Calculated properties

| Formula | System | Method | Remark | Result |
|---|---|---|---|---|
| a-SiO2 with a surface OH coverage of 4.1 per nm² | reaction [C2H3O2]* + Ru(acac)3 → acac* + [C2H3O2]Ru(acac)2 (Ru(acac)3 = tris(acetylacetonato)ruthenium) at a full inhibitor layer of acetic acid (bound by AcOH + OH* → C2H3O2* + H2O; 3.4 per nm²), less one molecule per cell,, 1.45 nm² slab cell, gas phase at 10 Pa | transition-state theory on r2SCAN+rVV10 | not checked against measurements; crowded by its periodic images; one patch of a glass that a learned potential made; the slab has a lower form; with estimated vibrations | log10 of the net rate per site in s⁻¹, ignoring competing reactions (150 °C) -17.8; log10 of the net rate per site in s⁻¹, ignoring competing reactions (250 °C) -15.4; log10 of the net rate per site in s⁻¹, ignoring competing reactions (350 °C) -13.7 |
| bare W(110) surface | reaction Hf(NMe2)4 → C8H23HfN4* + H* (by C-H scission; Hf(NMe2)4 = tetrakis(dimethylamido)hafnium) at a full inhibitor layer of butyltrihydroxysilane (bound by Si(nBu)(OH)3 → SiC4H11O3* + ½ H2; 5.4 per nm²), 1.48 nm² slab cell, gas phase at 10 Pa | transition-state theory on rev-vdW-DF2//r2SCAN+rVV10 | not checked against measurements; from a constrained structure, not a true saddle; includes a rearrangement of the surface; other bonds change too; the final products' energy is unknown; the inhibitors move aside, over an unknown barrier; with estimated vibrations | log10 of the net rate per site in s⁻¹, ignoring competing reactions (150 °C) -102.6; log10 of the net rate per site in s⁻¹, ignoring competing reactions (250 °C) -84.3; log10 of the net rate per site in s⁻¹, ignoring competing reactions (350 °C) -71.8 |
| amorphous HfO2 with 6.7 F per nm² | reaction [C6H7N]* + HfCl4 → [C6H7N]·HfCl4 at a full inhibitor layer of aniline (bound by aniline → aniline*; 3.3 per nm²), less one molecule per cell,, 1.19 nm² cell, gas at 10 Pa | transition-state theory on r2SCAN+rVV10 | not checked against measurements; one patch of a glass that a learned potential made; the slab has a lower form; with estimated vibrations | log10 of the net rate per site in s⁻¹, ignoring competing reactions (150 °C) -3.8; log10 of the net rate per site in s⁻¹, ignoring competing reactions (250 °C) -0.7; log10 of the net rate per site in s⁻¹, ignoring competing reactions (350 °C) -0.2 |
| amorphous WO3 with 4.1 × 10¹⁴ OH/cm² (model of W native oxide) | reaction C6H11* + H2O → C6H12O + H* at a full inhibitor layer of 3-hexyne (bound by hexyne + H* → C6H11*; 2.7 per nm²), 1.46 nm² supercell | HSE06-D3(BJ)//r2SCAN+rVV10 | r2SCAN+rVV10 missed its lab check on layers' densities and losses; one patch of a glass that a learned potential made | reaction energy (from the separated reactants to the adsorbed products) 0.04 eV; reaction energy (from the separated reactants to the separated products) 0.30 eV; desorption energy of the gaseous product 0.26 eV |
| bare Ru(0001) surface | tricarbonyl(trimethylenemethane)ruthenium adsorbed on a full inhibitor layer of pinacolborane (bound by HBpin → BC6H12O2* + ½ H2; 2.5 per nm²), less one molecule per cell,, 1.57 nm² slab cell, gas phase at 10 Pa | transition-state theory on rev-vdW-DF2//r2SCAN+rVV10 | not checked against measurements; with estimated vibrations | log10 of the equilibrium fractional coverage by the intact molecule, ignoring reactions (250 °C) 0.0 |
| bare TiN(100) surface | reaction AlH3(NMe3) → AlH3* + NMe3* (AlH3(NMe3) = trihydrido(trimethylamine)aluminium) at a full inhibitor layer of aniline (bound by aniline → C6H6N* + ½ H2; 4.5 per nm²), 1.78 nm² supercell | r2SCAN+rVV10 | not checked against measurements; a higher saddle may lie on the way; from a constrained structure, not a true saddle; its electronic state is in doubt; the inhibitors move aside, over an unknown barrier | activation barrier (from the adsorbed state) 2.36 eV |
| amorphous MoO3 with 4.1 OH per nm² (a model of molybdenum's native oxide) | reaction [C2H5O]* + Ru(EtCp)2 → EtCp* + [C2H5O]Ru(EtCp) (Ru(EtCp)2 = bis(ethylcyclopentadienyl)ruthenium) at a full inhibitor layer of ethanol (bound by EtOH + OH* → C2H5O* + H2O; 3.4 per nm²), 1.46 nm² cell | optB88-vdW//r2SCAN+rVV10 | not checked against measurements; one patch of a glass that a learned potential made | reaction energy (from the separated reactants to the separated products) 2.11 eV |
| bare WC(0001), ending in W | MoO2Cl2 adsorbed on a full inhibitor layer of aniline (bound by aniline → C6H6N* + ½ H2; 3.4 per nm²), 0.88 nm² cell | transition-state theory on r2SCAN+rVV10 | not checked against measurements; the layer has a lower form; with estimated vibrations | log10 of the prefactor of molecular desorption in s⁻¹ (400 °C) 18.4 |